Computed values

formula & symmetry & functional & result \\
\hline
GaRu$_3$W$_2$ & P4/mmm, tetragonal & r²SCAN & average Bader volume per W atom 14.0 Å³; average Bader volume per Ru atom 15.6 Å³; average Bader volume per Ga atom 10.9 Å³ \\
KCdClF2 & P4/mmm & r²SCAN & heat of formation -2.3 eV atom⁻¹ \\
Ba8NSe3S3 & R-3m & r2SCAN+rVV10 & average Ba Bader charge 1.38 e; average N Bader charge -1.88 e; average Se Bader charge -1.44 e; average S Bader charge -1.48 e \\
MnSn3S6 & P21/m & r²SCAN & atomic volume 22 Å³/atom \\
RhSr$_2$N$_2$ & I4/mmm, tetragonal & r²SCAN & absorptive part of the interband relative permittivity at 0.5 eV 13; absorptive part of the interband relative permittivity at 0.75 eV 3.1; absorptive part of the interband relative permittivity at 1 eV 2.8; absorptive part of the interband relative permittivity at 1.25 eV 2.5; absorptive part of the interband relative permittivity at 1.5 eV 2.4; absorptive part of the interband relative permittivity at 2 eV 5.2 \\
Cs2CeO3 & Cmc21 & r²SCAN & elastic constant C$_{11}$ 61.0 GPa; elastic constant C$_{12}$ 28.6 GPa; elastic constant C$_{13}$ 13.2 GPa; elastic constant C$_{22}$ 50.8 GPa; elastic constant C$_{23}$ 27.5 GPa; elastic constant C$_{33}$ 85.9 GPa \\
Ti$_2$InBr$_8$ & C2/m, monoclinic & r2SCAN+U+rVV10 & splitting between the top valence band and the next same-spin band 0.33 eV \\
Nb2NiSi2 & C2/m & r²SCAN & average Nb Bader charge 1.04 e; average Ni Bader charge -0.93 e; average Si Bader charge -0.57 e \\